{"compound": "SiCl2N(CH3)2 adsorbed on Mo/Si-terminated tetragonal MoSi2(110)", "method": "r2SCAN+rVV10//rev-vdW-DF2", "remark": "the same calculation in rev-vdW-DF2 missed its lab check; some starts fell apart, so it may be short-lived", "formation energy relative to CH4(g), NH3(g), SiH4(g), HCl(g) and H2(g) [eV]": -1.90}